DFT results

1. LuCuIn(10-10) surface [P-62m, No. 189], 18.9 Å thick film: HSE06 hybrid DFT electronic DOS in a window of about ±0.2 eV centered on the Fermi energy 0.421 states/eV per atom
2. Pd2NiF8(100) surface [C2/m, No. 12], 13.4 Å thick film: HSE06 hybrid DFT (remark: not the ground state) electronic DOS in a window of about ±0.2 eV centered on the Fermi energy 0.072 states/eV per atom, spin polarisation in the vicinity of the Fermi level -9.18 %, largest local magnetic moment (spin contribution) 1.758 μB
3. FeCo2Al8(001) surface [Immm, No. 71], 10.6 Å thick film: GGA-PBEsol (remark: not the ground state) electronic DOS in a window of about ±0.2 eV centered on the Fermi energy 0.412 states/eV per atom, spin polarisation in the vicinity of the Fermi level 3.84 %, largest local magnetic moment (spin contribution) 0.400 μB
4. Ti2VCN2 [I4/mmm], (001) surface, 12.7 Å film: HISS electronic DOS in a window of about ±0.2 eV centered on the Fermi energy 0.338 states/eV per atom
5. LaRh2Si2N [I4/mmm, No. 139]: r²SCAN+SOC electronic DOS in a window of about ±0.2 eV centered on the Fermi energy 0.340 states/eV per atom
6. VCrFe2 [F-43m]: GGA-PBEsol electronic DOS in a window of about ±0.2 eV centered on the Fermi energy 1.170 states/eV per atom, spin polarisation in the vicinity of the Fermi level 43.52 %, largest local magnetic moment (spin contribution) 1.831 μB
7. Mn2Fe(001) surface [C2/m, No. 12], 11.2 Å thick film: SOGGA electronic DOS in a window of about ±0.2 eV centered on the Fermi energy 1.346 states/eV per atom
8. Zr2Co2Sn(100) surface [P4/mbm, No. 127], 7.1 Å thick film: HSEsol electronic DOS in a window of about ±0.2 eV centered on the Fermi energy 0.634 states/eV per atom
9. CoCrAs2 [Pmn21]: GGA-PBEsol electronic DOS in a window of about ±0.2 eV centered on the Fermi energy 0.570 states/eV per atom, spin polarisation in the vicinity of the Fermi level -48.89 %, G_Hill 80.96 GPa, E_VRH 205.5 GPa, largest local magnetic moment (spin contribution) 1.897 μB, ν (Hill average) 0.269
10. YPtAg(010) surface [Cmcm, No. 63], 4.8 Å thick film: rev-vdW-DF2 electronic DOS in a window of about ±0.2 eV centered on the Fermi energy 0.467 states/eV per atom
11. Ir4Al(100) surface [I4/m, No. 87], 9.0 Å thick film: optPBE-vdW electronic DOS in a window of about ±0.2 eV centered on the Fermi energy 0.987 states/eV per atom
12. BaZn2AlSn [I4mm], (100) surface, 11.5 Å film: r2SCAN meta-GGA electronic DOS in a window of about ±0.2 eV centered on the Fermi energy 0.323 states/eV per atom